DFT results

r2SCAN gives In3GaP3As (space group Amm2) (+3% biaxial strain in the (001) plane) a ΔE vs. the undeformed cell of 13.05 meV/atom and an average in-plane normal stress (+ tensile, − compressive) of 2.703 GPa.

r2SCAN predicts that NaAgYInI6 (space group R3) (-2% biaxial strain in the (0001) plane) has a ΔE vs. the undeformed cell of 2.233 meV/atom and an average in-plane normal stress (+ tensile, − compressive) of -0.447 GPa.

Stillinger-Weber (force field) predicts that beta-gallium nitride (biaxial ε_∥ = -2%, (110) plane) has a ΔE vs. the undeformed cell of 11.37 meV/atom and an average in-plane normal stress (+ tensile, − compressive) of -8.032 GPa.

r2SCAN gives ordered Ge0.125Si0.875 (space group P3m1, No. 156) (biaxial ε_∥ = -0.5%, (10-10) plane) a ΔE vs. the undeformed cell of 0.737 meV/atom and an average in-plane normal stress (+ tensile, − compressive) of -1.138 GPa.

GFN1-xTB (tight binding) predicts that ordered In0.5Al0.5P0.5As0.5 (space group R3m, No. 160) (biaxial ε_∥ = -0.5%, (0001) plane) has a ΔE vs. the undeformed cell of 0.462 meV/atom and an average in-plane normal stress (+ tensile, − compressive) of -0.608 GPa.

r2SCAN gives Pb3S2Se4Sn3 (space group C2, No. 5) (biaxial ε_∥ = +1%, (010) plane) a ΔE vs. the undeformed cell of 1.607 meV/atom and an average in-plane normal stress (+ tensile, − compressive) of 0.905 GPa.

PBEsol+D3(BJ) gives O6PbSn2Sr (space group R3, No. 146) (-0.8% uniaxial strain parallel to [0001]) a ΔE vs. the undeformed cell of 0.298 meV/atom and a uniaxial stress σ (positive in tension) of -0.663 GPa.

r2SCAN predicts that HfK2O6Te (space group Fm-3m, No. 225) (+2.4% [001] uniaxial strain, lateral dimensions fixed) has a ΔE vs. the undeformed cell of 8.156 meV/atom and a uniaxial stress σ (positive in tension) of 8.095 GPa.

Stillinger-Weber (force field) gives wurtzite ZnSe (space group P63mc) (-3% biaxial strain in the (10-10) plane) a ΔE vs. the undeformed cell of 14.19 meV/atom and an average in-plane normal stress (+ tensile, − compressive) of -3.547 GPa.

r2SCAN predicts that ordered Mg0.75Zn0.25O (space group R-3m, No. 166) (+1.6% [1-100] uniaxial strain, lateral dimensions fixed) has a ΔE vs. the undeformed cell of 2.344 meV/atom and a uniaxial stress σ (positive in tension) of 5.275 GPa.

PET-OMat-S (machine-learned potential) gives CoIn2Sc3 (space group P4/mmm, No. 123) (biaxial ε_∥ = +2.4%, (110) plane) a ΔE vs. the undeformed cell of 9.661 meV/atom and an average in-plane normal stress (+ tensile, − compressive) of 2.998 GPa.

rev-vdW-DF2 predicts that 2H-molybdenum ditelluride (space group P6_3/mmc, No. 194) (+2% [11-20] uniaxial strain, lateral dimensions fixed) has a ΔE vs. the undeformed cell of 3.584 meV/atom and a uniaxial stress σ (positive in tension) of 2.259 GPa.

sX-LDA gives PbSe2Sn (space group P4/mmm, No. 123) (biaxial ε_∥ = -1.6%, (001) plane) a ΔE vs. the undeformed cell of 7.485 meV/atom and an average in-plane normal stress (+ tensile, − compressive) of -2.756 GPa.

PBEsol gives SrZrO3 (space group Pnma) (-1% biaxial strain in the (001) plane) a ΔE vs. the undeformed cell of 2.393 meV/atom and an average in-plane normal stress (+ tensile, − compressive) of -2.817 GPa.

GFN1-xTB (tight binding) predicts that ordered Ga0.75Al0.25P (space group R3m, No. 160) (-0.8% uniaxial strain parallel to [0001]) has a ΔE vs. the undeformed cell of 0.540 meV/atom and a uniaxial stress σ (positive in tension) of -0.959 GPa.

PBEsol gives cubic cesium cadmium chloride (space group Pm-3m, No. 221) (biaxial ε_∥ = +3%, (001) plane) a ΔE vs. the undeformed cell of 9.464 meV/atom and an average in-plane normal stress (+ tensile, − compressive) of 1.806 GPa.

MS-B86bl gives AgAlSe4Si (space group I-4, No. 82) (+1% uniaxial strain parallel to [001]) a ΔE vs. the undeformed cell of 0.205 meV/atom and a uniaxial stress σ (positive in tension) of 0.281 GPa.

r2SCAN gives β-aluminum titanate (space group Cmcm, No. 63) (+2% uniaxial strain parallel to [001]) a ΔE vs. the undeformed cell of 2.724 meV/atom and a uniaxial stress σ (positive in tension) of 4.143 GPa.

r2SCAN gives LiRbS2Zn (space group C2/c, No. 15) (biaxial ε_∥ = +4.5%, (100) plane) a ΔE vs. the undeformed cell of 16.25 meV/atom and an average in-plane normal stress (+ tensile, − compressive) of 2.478 GPa.

r²SCAN+rVV10 predicts that GeHf2S4Se2 (space group Cm, No. 8) (-1% uniaxial strain parallel to [010]) has a ΔE vs. the undeformed cell of 0.991 meV/atom and a uniaxial stress σ (positive in tension) of -1.363 GPa.

LDA gives AuKSe2 (space group P4/mbm, No. 127) (biaxial ε_∥ = -2%, (100) plane) a ΔE vs. the undeformed cell of 4.728 meV/atom and an average in-plane normal stress (+ tensile, − compressive) of -1.486 GPa.

PBEsol predicts that 8H-silicon carbide (biaxial ε_∥ = +0.5%, (0001) plane) has a ΔE vs. the undeformed cell of 0.925 meV/atom and an average in-plane normal stress (+ tensile, − compressive) of 2.915 GPa.

MACE-MPA-0 (machine-learned potential) gives CuAl2-type In2Cu (space group I4/mcm) (+4.5% shear strain between [001] and [100]) a ΔE vs. the undeformed cell of 1.593 meV/atom and a σ_shear of 0.565 GPa.

PET-OMat-S (machine-learned potential) gives Mg3SSe2 (space group Immm, No. 71) (biaxial ε_∥ = +2%, (001) plane) a ΔE vs. the undeformed cell of 6.489 meV/atom and an average in-plane normal stress (+ tensile, − compressive) of 2.576 GPa.

r2SCAN gives cubic silicon nitride (+3.6% [001]/[110] shear strain) a ΔE vs. the undeformed cell of 11.99 meV/atom and a σ_shear of 12.93 GPa.

r2SCAN gives AlB2N3 (space group Cmc2_1, No. 36) (biaxial ε_∥ = +2%, (001) plane) a ΔE vs. the undeformed cell of 12.39 meV/atom and an average in-plane normal stress (+ tensile, − compressive) of 13.75 GPa.

PBEsol gives Br2CsI4In2Y (space group P1, No. 1) (+1% uniaxial strain parallel to [001]) a ΔE vs. the undeformed cell of 0.088 meV/atom and a uniaxial stress σ (positive in tension) of 0.059 GPa.

r2SCAN gives F3O3Rb3W (space group R3, No. 146) (+3% [1-100]/[11-20] shear strain) a ΔE vs. the undeformed cell of 0.613 meV/atom and a σ_shear of 0.342 GPa.

rVV10 gives HfS6TiZr (space group Cm, No. 8) (-1.2% uniaxial strain parallel to [010]) a ΔE vs. the undeformed cell of 1.295 meV/atom and a uniaxial stress σ (positive in tension) of -1.593 GPa.

rMS-RPBEl predicts that PbSiO3 (space group Pm-3m) (-3% biaxial strain in the (001) plane) has a ΔE vs. the undeformed cell of 15.75 meV/atom and an average in-plane normal stress (+ tensile, − compressive) of -8.515 GPa.

PBEsol predicts that double perovskite tricalcium tungstate (biaxial ε_∥ = +1.2%, (100) plane) has a ΔE vs. the undeformed cell of 2.696 meV/atom and an average in-plane normal stress (+ tensile, − compressive) of 2.815 GPa.

PET-OMat-S (machine-learned potential) gives wurtzite boron phosphide (space group P6_3mc, No. 186) (-0.8% uniaxial strain parallel to [11-20]) a ΔE vs. the undeformed cell of 0.912 meV/atom and a uniaxial stress σ (positive in tension) of -3.051 GPa.